Calculations on Ba2Cu(AsO4)2 (C2/m) with HSE06, on the structure from r²SCAN, of the electrons alone, at long wavelengths yield an optical birefringence of 0.069 and a refr. index of 1.677. Calculations on huntite-type YGa3(BO3)4 with r²SCANh, of the electrons alone, at long wavelengths yield an optical birefringence of 0.076 and a refr. index of 1.795. With HSE06, of the electrons alone, at long wavelengths, we obtain for Na2Sb4O11 (R-3c) an optical birefringence of 0.034 and a refr. index of 1.922. Calculations on La4Bi2O9 (P1) with r²SCANh, of the electrons alone, at long wavelengths yield an optical birefringence of 0.108 and a refr. index of 1.971. With r²SCANh, of the electrons alone, at long wavelengths, we obtain for Na2NbO2(AsO4) (C2/c) an optical birefringence of 0.152 and a refr. index of 1.754. Calculations on NaCaMgFeSi4O12 (C2) with HSE06, on the structure from r²SCAN+U, of the electrons alone, at long wavelengths yield an optical birefringence of 0.042 and a refr. index of 1.721. With r²SCAN, of the electrons alone, at long wavelengths, we obtain for Zn2InPN4 (Pmn21) an optical birefringence of 0.075 and a refr. index of 2.327. With HSEsol, of the electrons alone, at long wavelengths, we obtain for Ag2Ga2Te3Se (C2) an optical birefringence of 0.016 and a refr. index of 2.930. With HSE06, of the electrons alone, at long wavelengths, we obtain for ZrGe7O16 (Immm) an optical birefringence of 0.098 and a refr. index of 1.993. Calculations on ZnAlAsS (Pca21) with r²SCANh, of the electrons alone, at long wavelengths yield an optical birefringence of 0.073 and a refr. index of 2.548. Calculations on Sc3GaO6 (R-3) with r²SCANh, of the electrons alone, at long wavelengths yield an optical birefringence of 0.016 and a refr. index of 1.993. With r²SCANh, of the electrons alone, at long wavelengths, we obtain for HgGaAlSe4 (I-4) an optical birefringence of 0.084 and a refr. index of 2.574. With r²SCAN0, of the electrons alone, at long wavelengths, we obtain for Ba3SiO5 (I4/mcm) an optical birefringence of 0.008 and a refr. index of 1.814. Calculations on AgCdAlTe3 (I-42d) with r²SCAN, of the electrons alone, at long wavelengths yield an optical birefringence of 0.023 and a refr. index of 2.751. Calculations on BaGa2SiS6 (P1) with r²SCANh, of the electrons alone, at long wavelengths yield an optical birefringence of 0.055 and a refr. index of 2.217. With HSE06, of the electrons alone, at long wavelengths, we obtain for Sr2MgWO6 (I4/m) an optical birefringence of 0.009 and a refr. index of 1.962.